Task: estimate the r2SCAN+rVV10 result for C₁₄H₁₄O₄ in No. 2.
Answer: average Bader volume per C atom 8.9 Å^3, average Bader volume per H atom 5.5 Å^3 and average Bader volume per O atom 15.4 Å^3

Q: What does r2SCAN meta-GGA give for TmRh2Si2 in I4/mmm?
A: The average Bader volume per Tm atom is 14.7 Å^3, the average Bader volume per Rh atom is 18.6 Å^3 and the average Bader volume per Si atom is 13.8 Å^3.